Relaxed structures from a DFT study of Ta on Si's site at the 90° Shockley partial in Si (Fd-3m)

They can include metastable forms and reference structures, such as a clean host or a free molecule. Learned potentials proposed many of the starting structures, and made any amorphous part.

The defect in the dipole's cell (Si575Ta, net moment 1 μB), relaxed in r2SCAN:
576
Lattice="18.8433 -18.9121 -0.0004 21.0148 18.9121 -0.0003 0 0 15.3992" pbc="T T T"
Si 16.461 -12.989 0.043
Si 23.086 -12.987 0.045
Si 18.675 -12.2 0.038
Si 25.258 -12.149 0.038
Si 11.929 -9.854 0.029
Si 9.705 -5.79 0.046
Si 30.723 5.785 0.039
Si 32.952 6.658 0.045
Si 26.259 9.045 0.001
Si 28.496 9.849 0.03
Si 15.181 12.161 0.027
Si 21.761 12.208 0.038
Si 17.353 13 0.039
Si 23.976 12.993 0.047
Si 21.012 -16.15 0.099
Si 16.566 -15.348 0.083
Si 7.476 -6.662 0.05
Si 9.694 -3.372 0.069
Si 31.789 -2.889 0.104
Si 5.074 -2.748 0.108
Si 35.372 2.757 0.091
Si 8.649 2.911 0.13
Si 30.74 3.368 0.056
Si 4.344 3.572 0.1
Si 17.276 15.35 0.081
Si 23.88 15.355 0.09
Si 19.447 16.162 0.089
Si 37.985 -0.391 0.162
Si 2.489 0.404 0.186
Si 35.742 0.407 0.209
Si 4.745 -0.39 0.258
Si 31.365 -0.615 0.474
Si 9.09 0.63 0.531
Si 11.358 0.639 1.425
Si 29.127 -0.678 1.497
Si 28.518 -2.964 1.57
Si 15.736 -0.39 1.692
Si 24.685 0.394 1.721
Si 26.323 -3.606 1.782
Si 13.142 -3.472 1.824
Si 19.887 -3.541 1.831
Si 15.439 -2.737 1.82
Si 22.121 -2.735 1.822
Si 22.415 -0.389 1.768
Si 17.999 0.398 1.756
Si 18.282 2.746 1.817
Si 24.976 2.74 1.827
Si 11.775 2.922 1.785
Si 20.52 3.549 1.83
Si 27.281 3.457 1.83
Si 13.987 3.615 1.804
Si 14.047 5.957 1.849
Si 15.292 -9.841 1.927
Si 21.946 -9.843 1.92
Si 28.524 -9.756 1.88
Si 17.523 -9.055 1.916
Si 24.14 -9.033 1.911
Si 17.552 -6.691 1.875
Si 24.156 -6.695 1.871
Si 13.08 -5.855 1.878
Si 19.785 -5.901 1.869
Si 26.361 -5.931 1.857
Si 27.343 5.843 1.884
Si 20.631 5.908 1.868
Si 16.258 6.711 1.868
Si 22.866 6.695 1.878
Si 9.688 6.834 1.869
Si 16.283 9.054 1.91
Si 22.902 9.058 1.918
Si 25.134 9.838 1.93
Si 11.881 9.928 1.906
Si 18.481 9.854 1.917
Si 17.701 -16.144 2.018
Si 19.897 -15.348 2.016
Si 13.096 -13.024 1.973
Si 19.789 -12.993 1.97
Si 15.321 -12.212 1.962
Si 21.986 -12.195 1.964
Si 10.813 -9.032 1.956
Si 10.825 -6.625 1.959
Si 30.686 -6.635 1.959
Si 32.924 -6.007 1.956
Si 6.322 -5.89 1.981
Si 32.917 -3.691 1.966
Si 6.249 -3.515 2.02
Si 35.028 -2.753 2.007
Si 8.467 -2.646 2.029
Si 31.978 2.638 2.006
Si 5.445 2.778 2.036
Si 34.191 3.516 2.005
Si 7.571 3.679 2.042
Si 7.514 6.014 1.971
Si 29.599 6.616 1.953
Si 29.611 9.023 1.955
Si 18.449 12.208 1.96
Si 25.112 12.211 1.967
Si 20.647 13.002 1.968
Si 20.547 15.358 2.014
Si 22.743 16.152 2.023
Si 1.421 -0.398 2.107
Si 34.687 -0.408 2.143
Si 39.027 0.408 2.098
Si 5.811 0.429 2.207
Si 32.429 0.301 2.295
Si 8.089 -0.306 2.39
Si 12.37 -0.298 3.419
Si 28.059 0.255 3.468
Si 25.752 -0.406 3.637
Si 14.662 0.415 3.591
Si 25.405 -2.74 3.735
Si 12.02 -2.642 3.74
Si 19.073 -0.4 3.687
Si 21.328 0.406 3.691
Si 28.412 2.62 3.743
Si 14.993 2.761 3.719
Si 17.218 3.543 3.745
Si 10.773 3.774 3.735
Si 18.633 -9.844 3.847
Si 25.263 -9.763 3.839
Si 14.165 -9.053 3.847
Si 20.847 -9.05 3.838
Si 27.464 -8.933 3.797
Si 14.192 -6.671 3.807
Si 20.874 -6.692 3.799
Si 27.531 -6.579 3.782
Si 16.445 -5.902 3.796
Si 23.088 -5.89 3.791
Si 29.665 -5.508 3.806
Si 16.54 -3.538 3.751
Si 23.183 -3.533 3.753
Si 18.799 -2.751 3.75
Ta 29.641 -2.807 3.764
Si 21.605 2.757 3.751
Si 23.869 3.54 3.755
Si 17.324 5.9 3.786
Si 23.972 5.903 3.798
Si 10.779 6.081 3.775
Si 19.539 6.7 3.797
Si 26.229 6.659 3.811
Si 12.992 6.775 3.774
Si 12.989 9.103 3.795
Si 19.574 9.058 3.837
Si 15.198 9.844 3.839
Si 21.79 9.848 3.847
Si 21.019 -16.141 3.949
Si 16.558 -15.354 3.934
Si 16.456 -12.994 3.893
Si 23.101 -12.966 3.894
Si 18.67 -12.204 3.888
Si 25.275 -12.11 3.887
Si 11.928 -9.859 3.879
Si 7.476 -6.663 3.9
Si 9.705 -5.791 3.895
Si 9.694 -3.372 3.917
Si 35.364 2.748 3.944
Si 30.736 3.357 3.894
Si 4.352 3.587 3.95
Si 30.721 5.777 3.884
Si 32.95 6.651 3.893
Si 26.259 9.043 3.85
Si 28.496 9.848 3.88
Si 15.176 12.176 3.889
Si 21.76 12.209 3.888
Si 17.351 13.001 3.892
Si 23.976 12.995 3.897
Si 17.252 15.35 3.941
Si 23.88 15.356 3.94
Si 19.428 16.16 3.945
Si 32.06 -2.966 4
Si 5.073 -2.747 3.957
Si 37.954 -0.395 4.029
Si 2.491 0.41 4.038
Si 8.649 2.909 3.978
Si 4.747 -0.389 4.108
Si 35.694 0.392 4.083
Si 31.378 -0.704 4.185
Si 9.091 0.629 4.38
Si 29.084 -0.693 5.334
Si 11.359 0.64 5.273
Si 15.736 -0.39 5.541
Si 30.695 -6.654 5.642
Si 22.391 -0.389 5.616
Si 17.999 0.397 5.606
Si 24.649 0.396 5.564
Si 11.775 2.923 5.633
Si 28.527 -9.757 5.709
Si 17.549 -6.695 5.726
Si 24.142 -6.706 5.722
Si 26.348 -5.954 5.698
Si 13.08 -5.856 5.728
Si 19.781 -5.904 5.719
Si 26.297 -3.63 5.704
Si 13.142 -3.473 5.673
Si 19.881 -3.544 5.68
Si 15.439 -2.737 5.669
Si 22.114 -2.738 5.675
Si 18.282 2.746 5.666
Si 24.968 2.738 5.674
Si 27.278 3.446 5.671
Si 20.519 3.549 5.679
Si 13.987 3.615 5.651
Si 27.342 5.835 5.729
Si 20.631 5.908 5.717
Si 14.048 5.957 5.689
Si 16.259 6.709 5.715
Si 22.865 6.695 5.726
Si 9.689 6.832 5.707
Si 11.889 9.913 5.69
Si 13.085 -13.037 5.824
Si 19.786 -12.996 5.818
Si 15.312 -12.221 5.812
Si 21.983 -12.199 5.812
Si 15.287 -9.848 5.777
Si 21.94 -9.849 5.767
Si 17.518 -9.059 5.767
Si 10.812 -9.035 5.804
Si 24.134 -9.042 5.759
Si 10.825 -6.627 5.807
Si 32.92 -5.999 5.83
Si 6.322 -5.89 5.83
Si 31.951 2.617 5.845
Si 7.514 6.014 5.815
Si 29.598 6.608 5.8
Si 29.61 9.018 5.804
Si 16.283 9.052 5.756
Si 22.901 9.059 5.767
Si 25.134 9.839 5.778
Si 18.481 9.855 5.767
Si 18.449 12.209 5.811
Si 25.112 12.212 5.816
Si 20.647 13.002 5.819
Si 17.698 -16.146 5.867
Si 19.895 -15.35 5.865
Si 6.25 -3.516 5.868
Si 28.498 -3.029 5.886
Si 35.054 -2.746 5.903
Si 8.467 -2.646 5.878
Si 39.023 0.407 5.948
Si 5.446 2.778 5.885
Si 34.172 3.498 5.855
Si 7.572 3.679 5.888
Si 20.544 15.358 5.863
Si 22.741 16.152 5.87
Si 32.958 -3.683 5.982
Si 1.419 -0.398 5.954
Si 34.59 -0.42 6.017
Si 32.258 0.25 6.134
Si 5.812 0.429 6.056
Si 8.091 -0.306 6.239
Si 12.37 -0.298 7.268
Si 27.986 0.2 7.305
Si 14.662 0.415 7.44
Si 19.068 -0.399 7.54
Si 25.689 -0.419 7.475
Si 21.322 0.408 7.547
Si 27.42 -9.044 7.645
Si 27.415 -6.726 7.634
Si 29.645 -6.079 7.635
Si 16.442 -5.903 7.646
Si 23.081 -5.895 7.645
Si 16.537 -3.537 7.601
Si 23.141 -3.542 7.621
Si 18.797 -2.751 7.602
Si 25.345 -2.749 7.621
Si 12.02 -2.642 7.588
Si 28.394 2.577 7.572
Si 14.993 2.761 7.566
Si 21.603 2.757 7.601
Si 17.218 3.543 7.594
Si 23.867 3.541 7.604
Si 10.774 3.776 7.582
Si 17.324 5.899 7.635
Si 23.971 5.903 7.646
Si 10.779 6.084 7.618
Si 19.539 6.699 7.646
Si 12.991 6.783 7.609
Si 12.989 9.113 7.617
Si 16.454 -12.995 7.742
Si 23.084 -12.989 7.743
Si 18.669 -12.206 7.736
Si 25.256 -12.152 7.737
Si 11.925 -9.863 7.728
Si 18.632 -9.846 7.697
Si 25.223 -9.82 7.689
Si 14.162 -9.056 7.697
Si 20.846 -9.053 7.688
Si 7.477 -6.664 7.748
Si 14.19 -6.672 7.657
Si 20.869 -6.697 7.651
Si 9.705 -5.791 7.744
Si 29.669 -3.786 7.726
Si 30.724 3.338 7.742
Si 30.714 5.765 7.734
Si 32.943 6.646 7.743
Si 26.228 6.661 7.655
Si 26.259 9.044 7.697
Si 19.574 9.057 7.686
Si 15.203 9.833 7.69
Si 21.79 9.848 7.697
Si 28.496 9.847 7.727
Si 15.181 12.161 7.745
Si 21.761 12.208 7.738
Si 17.352 13.003 7.743
Si 23.976 12.994 7.746
Si 21.011 -16.152 7.798
Si 16.555 -15.354 7.783
Si 9.695 -3.373 7.765
Si 31.781 -2.877 7.837
Si 5.074 -2.748 7.805
Si 35.358 2.751 7.793
Si 8.65 2.91 7.825
Si 4.343 3.571 7.799
Si 17.285 15.355 7.816
Si 23.879 15.356 7.788
Si 19.453 16.164 7.806
Si 37.94 -0.395 7.872
Si 2.489 0.403 7.886
Si 35.671 0.394 7.92
Si 4.746 -0.39 7.955
Si 31.3 -0.604 8.188
Si 9.093 0.63 8.228
Si 11.36 0.641 9.122
Si 29.053 -0.635 9.168
Si 15.733 -0.386 9.394
Si 24.647 0.402 9.423
Si 26.412 -3.594 9.523
Si 13.139 -3.471 9.522
Si 19.868 -3.544 9.538
Si 15.435 -2.734 9.519
Si 22.095 -2.735 9.538
Si 22.388 -0.388 9.471
Si 17.997 0.398 9.459
Si 18.28 2.747 9.517
Si 24.966 2.743 9.524
Si 11.775 2.925 9.481
Si 27.275 3.446 9.508
Si 20.518 3.55 9.53
Si 13.987 3.618 9.496
Si 14.047 5.96 9.531
Si 15.289 -9.843 9.626
Si 21.942 -9.845 9.619
Si 28.519 -9.791 9.568
Si 17.52 -9.057 9.616
Si 24.138 -9.038 9.61
Si 30.742 -6.796 9.574
Si 17.548 -6.694 9.577
Si 24.153 -6.696 9.573
Si 13.079 -5.855 9.577
Si 19.779 -5.903 9.571
Si 26.359 -5.929 9.555
Si 28.627 -2.9 9.559
Si 27.341 5.835 9.568
Si 20.63 5.908 9.567
Si 29.597 6.609 9.648
Si 16.26 6.704 9.566
Si 22.865 6.695 9.576
Si 9.686 6.806 9.561
Si 16.286 9.045 9.608
Si 22.901 9.058 9.616
Si 11.907 9.806 9.57
Si 25.135 9.837 9.627
Si 18.482 9.852 9.616
Si 17.697 -16.145 9.716
Si 19.894 -15.35 9.714
Si 13.09 -13.025 9.674
Si 19.786 -12.995 9.668
Si 15.317 -12.214 9.662
Si 21.983 -12.199 9.662
Si 10.812 -9.034 9.654
Si 10.824 -6.627 9.657
Si 32.92 -5.982 9.666
Si 6.323 -5.891 9.678
Si 32.87 -3.65 9.741
Si 6.251 -3.517 9.716
Si 35.001 -2.759 9.732
Si 8.469 -2.647 9.726
Si 31.959 2.648 9.71
Si 5.442 2.771 9.734
Si 34.181 3.516 9.706
Si 7.569 3.667 9.739
Si 7.508 5.998 9.668
Si 29.61 9.018 9.652
Si 18.45 12.206 9.66
Si 25.113 12.21 9.665
Si 20.649 13 9.669
Si 20.558 15.357 9.721
Si 22.751 16.151 9.725
Si 1.416 -0.402 9.801
Si 39.019 0.407 9.79
Si 34.623 -0.414 9.88
Si 5.814 0.424 9.904
Si 32.337 0.311 10.046
Si 8.093 -0.307 10.086
Si 12.368 -0.295 11.12
Si 28.037 0.314 11.15
Si 25.743 -0.399 11.313
Si 14.659 0.423 11.293
Si 25.404 -2.74 11.435
Si 12.02 -2.64 11.439
Si 19.069 -0.398 11.393
Si 21.324 0.411 11.401
Si 28.398 2.652 11.439
Si 14.988 2.772 11.42
Si 17.217 3.542 11.446
Si 10.773 3.767 11.435
Si 18.634 -9.843 11.546
Si 25.223 -9.822 11.54
Si 14.165 -9.051 11.547
Si 20.849 -9.049 11.539
Si 27.421 -9.048 11.497
Si 14.19 -6.669 11.507
Si 20.874 -6.691 11.499
Si 27.42 -6.73 11.482
Si 29.642 -6.062 11.485
Si 16.442 -5.901 11.496
Si 23.088 -5.887 11.492
Si 29.66 -3.764 11.451
Si 16.529 -3.536 11.452
Si 23.181 -3.532 11.453
Si 18.784 -2.748 11.453
Si 21.604 2.76 11.452
Si 23.868 3.544 11.455
Si 17.322 5.896 11.487
Si 23.971 5.905 11.497
Si 10.779 6.072 11.475
Si 12.999 6.744 11.474
Si 19.538 6.698 11.497
Si 26.231 6.655 11.504
Si 26.26 9.04 11.546
Si 13.006 9.061 11.497
Si 19.574 9.056 11.537
Si 15.203 9.834 11.535
Si 21.791 9.845 11.547
Si 21.012 -16.152 11.646
Si 16.559 -15.35 11.633
Si 16.457 -12.991 11.593
Si 23.084 -12.99 11.593
Si 18.671 -12.203 11.587
Si 25.255 -12.155 11.587
Si 11.928 -9.855 11.578
Si 7.477 -6.663 11.598
Si 9.705 -5.791 11.594
Si 9.694 -3.372 11.616
Si 35.363 2.755 11.643
Si 30.732 3.37 11.603
Si 4.344 3.569 11.649
Si 30.719 5.786 11.588
Si 32.949 6.658 11.594
Si 28.497 9.846 11.577
Si 15.176 12.167 11.583
Si 21.762 12.206 11.587
Si 17.35 12.999 11.59
Si 23.978 12.992 11.596
Si 17.258 15.351 11.644
Si 23.888 15.353 11.64
Si 19.434 16.16 11.646
Si 31.783 -2.889 11.674
Si 5.079 -2.749 11.656
Si 37.958 -0.394 11.724
Si 2.493 0.403 11.729
Si 8.648 2.903 11.677
Si 4.748 -0.393 11.802
Si 35.7 0.4 11.778
Si 31.338 -0.61 12.049
Si 9.091 0.625 12.081
Si 29.08 -0.611 13
Si 11.358 0.639 12.976
Si 15.734 -0.386 13.243
Si 28.636 -2.89 13.301
Si 22.412 -0.386 13.316
Si 17.997 0.399 13.311
Si 24.681 0.403 13.266
Si 11.773 2.923 13.337
Si 28.52 -9.789 13.422
Si 30.743 -6.793 13.418
Si 17.551 -6.691 13.426
Si 24.159 -6.691 13.42
Si 13.08 -5.853 13.428
Si 19.783 -5.9 13.419
Si 26.365 -5.922 13.4
Si 26.421 -3.585 13.361
Si 13.139 -3.47 13.374
Si 19.874 -3.541 13.375
Si 15.435 -2.734 13.371
Si 22.103 -2.731 13.362
Si 18.281 2.747 13.368
Si 24.974 2.747 13.373
Si 20.519 3.55 13.381
Si 27.279 3.467 13.379
Si 13.984 3.619 13.361
Si 27.342 5.849 13.431
Si 20.631 5.908 13.418
Si 14.044 5.962 13.41
Si 16.258 6.706 13.416
Si 22.866 6.695 13.428
Si 9.685 6.808 13.413
Si 11.907 9.809 13.421
Si 13.094 -13.021 13.524
Si 19.789 -12.992 13.518
Si 15.32 -12.211 13.512
Si 21.986 -12.196 13.512
Si 15.292 -9.84 13.477
Si 21.945 -9.842 13.468
Si 17.523 -9.055 13.467
Si 10.813 -9.03 13.505
Si 24.141 -9.034 13.46
Si 10.824 -6.624 13.508
Si 32.923 -5.986 13.512
Si 6.323 -5.891 13.529
Si 7.508 5.998 13.519
Si 29.599 6.618 13.504
Si 16.284 9.047 13.456
Si 29.611 9.024 13.505
Si 22.902 9.058 13.468
Si 25.136 9.835 13.477
Si 18.481 9.852 13.467
Si 18.45 12.205 13.508
Si 25.113 12.209 13.515
Si 20.649 12.999 13.516
Si 17.703 -16.142 13.564
Si 19.899 -15.347 13.563
Si 32.878 -3.656 13.577
Si 6.251 -3.516 13.57
Si 35.007 -2.76 13.575
Si 8.468 -2.647 13.579
Si 1.43 -0.4 13.647
Si 39.043 0.412 13.634
Si 31.967 2.651 13.561
Si 5.441 2.771 13.585
Si 34.187 3.52 13.556
Si 7.568 3.667 13.59
Si 20.554 15.355 13.558
Si 22.748 16.15 13.568
Si 34.647 -0.412 13.727
Si 5.809 0.423 13.755
Si 8.088 -0.307 13.94
Si 32.367 0.315 13.897
Si 12.369 -0.298 14.97
Si 28.081 0.289 15.033
Si 14.661 0.416 15.143
Si 29.678 -3.762 15.183
Si 19.078 -0.399 15.24
Si 25.765 -0.396 15.169
Si 21.337 0.407 15.246
Si 27.423 -9.034 15.349
Si 20.878 -6.689 15.348
Si 27.426 -6.714 15.329
Si 29.653 -6.054 15.334
Si 16.445 -5.9 15.345
Si 23.092 -5.884 15.339
Si 16.54 -3.535 15.301
Si 23.16 -3.529 15.285
Si 18.801 -2.749 15.301
Si 25.369 -2.729 15.251
Si 12.019 -2.642 15.291
Si 28.41 2.638 15.297
Si 14.992 2.761 15.272
Si 21.608 2.758 15.302
Si 17.217 3.544 15.296
Si 23.872 3.54 15.307
Si 10.773 3.777 15.288
Si 17.323 5.9 15.338
Si 23.973 5.903 15.349
Si 10.777 6.085 15.332
Si 19.539 6.699 15.347
Si 12.988 6.788 15.342
Si 18.638 -9.84 15.397
Si 25.227 -9.815 15.389
Si 14.166 -9.05 15.397
Si 20.852 -9.047 15.389
Si 14.192 -6.668 15.357
Si 26.23 6.661 15.362
Si 12.983 9.121 15.381
Si 19.574 9.057 15.387
Si 15.201 9.834 15.385
Si 21.791 9.847 15.397
